Computed values

Ba4FeRe2O12 [C2/m, no. 12] by r2SCAN+U → average electron effective mass 2.20 m0
Ba3Ta2S8 [P2/m, no. 10] by r2SCAN+rVV10 → average electron effective mass 0.53 m0
Ca2MgMoN4 [Pmn21] by r²SCAN → average electron effective mass 2.20 m0
C15H10BrClO2S [P-1, no. 2] by r2SCAN+rVV10 → average electron effective mass 4.40 m0
Na2ReH9 [Pnma] by r²SCAN → average electron effective mass 1.40 m0
Rb2KAmCl6 [R-3m, no. 166] by r2SCAN+rVV10 → average electron effective mass 24.00 m0
Rb2NpI4Cl2 [C2/m, no. 12] by r2SCAN+rVV10 → average electron effective mass 17.00 m0
CoZr6Cl15 [Im-3m] by r²SCAN → average electron effective mass 1.60 m0
BaAuScTe3 [Pnma] by r2SCAN+rVV10 → average electron effective mass 0.81 m0
Sr6Sn2O [P21/c] by r²SCAN → average electron effective mass 0.25 m0
Eu2H2IBr [P4mm, no. 99] by r2SCAN+rVV10 → average electron effective mass 0.61 m0
K2Ac2Zr3O10 [I4/mmm, no. 139] by r²SCAN → average electron effective mass 0.58 m0
FeZr(PO4)3 [Pna21, no. 33] by r2SCAN+U → average electron effective mass 47.00 m0
C8H8Br2N2O3 [Cc] by r2SCAN+rVV10 → average electron effective mass 14.00 m0
Np(BH4)3 [Fm-3c, no. 226] by r²SCAN → average electron effective mass 15.00 m0
PaVCl6 [C2/m] by r2SCAN+U+rVV10 → average electron effective mass 3.20 m0
C14H17NO2 [P21, no. 4] by r2SCAN+rVV10 → average electron effective mass 5.60 m0
C14H20O6 [P-1] by r2SCAN+rVV10 → average electron effective mass 16.00 m0
CuNi2(PO4)2 [P-1, no. 2] by r2SCAN+U → average electron effective mass 12.00 m0
melilite-type Eu2MgSi2O7 by r²SCAN → average electron effective mass 0.52 m0
CsNd2CuSe4 [Cmcm, no. 63] by r2SCAN+rVV10 → average electron effective mass 0.57 m0
SrCrHO2 [P4/mmm, no. 123] by r²SCAN → average electron effective mass 0.52 m0
Ti2Ni2AlSb [I-42d, no. 122] by r²SCAN → average electron effective mass 0.96 m0
Sr5Ca3Mn7TiO24 [Cm, no. 8] by r2SCAN+U → average electron effective mass 0.48 m0
Cu2MnO4 [I41/amd, no. 141] by r2SCAN+U → average electron effective mass 1.50 m0
Rb3Y3PuS8 [R-3m, no. 166] by r2SCAN+rVV10 → average electron effective mass 10.00 m0
Sr2RhTaO6 [Fm-3m] by r²SCAN → average electron effective mass 0.48 m0
Ba4PtO6 [R-3c, no. 167] by r²SCAN → average electron effective mass 2.20 m0
KSnF3 [P-1] by r²SCAN → average electron effective mass 3.10 m0
Cs2Pb2TeS2 [C2/m] by r2SCAN+rVV10 → average electron effective mass 0.51 m0
Na2YAcF8 [I-4m2, no. 119] by r²SCAN → average electron effective mass 0.58 m0
K3ScCr2Se6 [C2/m, no. 12] by r²SCAN → average electron effective mass 1.90 m0